DFT results

Cd2Zn2S3Te (P3m1) was studied in GGA-PBEsol, where its formation enthalpy equals -0.56 eV/atom.
tetragonal TaZrCN (P4/mmm) was studied in PET-MAD-S 1.6 (machine-learned potential), where its formation enthalpy equals -1.15 eV/atom.
Within GGA-PBEsol, LiAgCuS2 (C2/m) is found to have a formation enthalpy of -0.27 eV/atom.
monoclinic WGeSiO6 (P2) was studied in GGA-PBEsol (remark: doubtful: it includes the strain energy of another functional's geometry), where its formation enthalpy equals -1.85 eV/atom.